DFT-r2SCAN gives interstitial hydrogen impurity at the Σ5 (210)[001] symmetric tilt grain boundary of CsCl-type NiAl (one impurity atom per 0.73 nm²) (remark: not checked against measurements) an E_seg at the most stable site, relative to a bulk NiAl interstitial site (negative = bound) of -0.69 eV.
DFT-r2SCAN predicts that interstitial O at the coincidence interface of NiAl(110) with Ta-terminated WC-type TaN(0001) (lowest-energy interstitial site, 1 solute per 1.51 nm², 13:20 surface-cell coincidence, twist 16.1°, TaN strain 1.5% and -0.6%) (remark: not checked against measurements; an idealized interface, with no sites tried inside the TaN) has a segregation energy from the NiAl lattice interior, interstitial reference site (negative = stable segregation) of -2.54 eV.
RPBE predicts that interstitial O at the coincidence interface of NiAl(110) with Ru(0001) (one solute atom per 0.93 nm², matched at 8:15 surface cells, rotated by 30°, Ru strained by -0.2% and -2.2%) (remark: not checked against measurements; an idealized interface, with no sites tried inside the Ru) has an E_seg at the most stable site, relative to a bulk NiAl interstitial site (negative = bound) of -0.64 eV.
DFT-r2SCAN gives interstitial C at the coincidence interface of NiAl(110) with bcc Ta(110) (minimum-energy interstitial site, Γ = 1/(0.70 nm²), surface cells 2:3, twist θ = 0°, strain ε(Ta) = 0.1% and 0.1%) (remark: not checked against measurements; an idealized interface, with no sites tried inside the Ta) a segregation energy from the NiAl lattice interior, interstitial reference site (negative = stable segregation) of -3.68 eV.
DFT-PBEsol gives interstitial H segregated to the NiAl(110)/α-quartz SiO₂(0001) interface with O termination of the SiO₂ (interfacial solute density of one atom per 1.74 nm², 15:8 surface cells in coincidence at 30°, SiO₂ side strained by 2.9% and 0.8%) (remark: not checked against measurements; an idealized interface, with no sites tried inside the SiO2; the partner has distorted) an E_seg at the most stable site, relative to a bulk NiAl interstitial site (negative = bound) of -1.38 eV.
RPBE gives interstitial N at the metastable form of the coincidence interface of NiAl(110) with N-terminated wurtzite AlN(000-1) (one solute atom per 0.93 nm², matched at 8:11 surface cells, rotated by 12.4°, AlN strained by 3.7% and -2.7%) (remark: not checked against measurements; an idealized interface, with no sites tried inside the AlN; the clean interface may be only metastable) an E_seg at the most stable site, relative to a bulk NiAl interstitial site (negative = bound) of -1.51 eV.